DFT results

With rev-vdW-DF2, we obtain for Te₂Se (No. 186) (relaxed from Cmc2_1) an energy relative to the P63mc phase of -0.01 meV atom⁻¹.